First-principles data

Within r2SCAN+U, Cu2WO4 (space group I41/a) is found to have a ρ_calc of 4.63 g/cc and a ΔE vs. competing phases of 174 meV per atom.

orthorhombic ordered Sn0.5Ge0.5Te0.5Se0.5 (space group Pmn2_1, no. 31) was studied in r2SCAN+rVV10, where its ρ_calc equals 5.92 g/cc, its ΔE vs. competing phases equals 31 meV per atom and its cohesive energy equals 3.41 eV/atom.

Measurements on Ag2SiO3 (P212121) find a density of 6070 kg/m³ (orthorhombic). Within r²SCAN, Ag2SiO3 (space group P212121) is found to have a ρ_calc of 6.01 g/cc, a ΔE vs. competing phases of 13 meV per atom and a cohesive energy of 4.73 eV/atom.

monoclinic Cs2CdGeTe4 (space group C2, no. 5) was studied in r2SCAN+rVV10, where its ρ_calc equals 4.88 g/cc, its ΔE vs. competing phases equals 13 meV per atom and its cohesive energy equals 2.85 eV/atom.

tetragonal Hf2Nb2Te (space group P4/nmm, no. 129) was studied in r2SCAN+rVV10, where its ρ_calc equals 10.21 g/cc, its ΔE vs. competing phases equals 72 meV per atom, its cohesive energy equals 6.17 eV/atom and its density of states at the Fermi level equals 0.74 per eV per atom.

monoclinic Mg3Ti4N7 (space group C2/m, no. 12) was studied in r²SCAN, where its ρ_calc equals 4.45 g/cc, its ΔE vs. competing phases equals -2 meV per atom, its cohesive energy equals 5.72 eV/atom and its density of states at the Fermi level equals 0.16 per eV per atom.

LuNiC2 (space group Amm2) was studied in r²SCAN, where its ρ_calc equals 9.37 g/cc, its ΔE vs. competing phases equals -43 meV per atom, its cohesive energy equals 6.47 eV/atom and its density of states at the Fermi level equals 0.22 per eV per atom.

Within r²SCAN, monoclinic Mn3Fe3Ge2Te2 (space group C2/m, no. 12) is found to have a ρ_calc of 7.16 g/cc, a ΔE vs. competing phases of 152 meV per atom, a cohesive energy of 3.76 eV/atom and a density of states at the Fermi level of 0.42 per eV per atom.

Within r²SCAN, tetragonal GeSi2O6 (space group P4_32_12, no. 96) is found to have a ρ_calc of 2.89 g/cc, a ΔE vs. competing phases of 36 meV per atom and a cohesive energy of 5.95 eV/atom.

Sc2OS (space group P63/mmc) was studied in r2SCAN+rVV10, where its ρ_calc equals 4.08 g/cc, its ΔE vs. competing phases equals 128 meV per atom, its cohesive energy equals 6.18 eV/atom and its density of states at the Fermi level equals 0.13 per eV per atom.

Within r²SCAN, cubic Ti8CN7 (space group Fm-3m, no. 225) is found to have a ρ_calc of 5.36 g/cc, a ΔE vs. competing phases of 1 meV per atom, a cohesive energy of 6.75 eV/atom and a density of states at the Fermi level of 0.38 per eV per atom.

hexagonal Mg7Ga3 (space group P6_3mc, no. 186) was studied in r²SCAN, where its ρ_calc equals 3.01 g/cc, its ΔE vs. competing phases equals 66 meV per atom, its cohesive energy equals 2.13 eV/atom and its density of states at the Fermi level equals 0.32 per eV per atom.